First-principles data

gallium mononitride, Ga-site Pd, charge +1, spin 1, about C3v symmetry, nucleus: Ga with 4 N at 1.93 to 1.98 Å, 3.18 Å from the atom with the most spin, mean of 3 alike by PBEsol on HSE06 geometries -> ⁶⁹Ga quadrupolar coupling constant C_Q 13.2 MHz, site spin magnetisation (Voronoi-cell integration) 0.001 electrons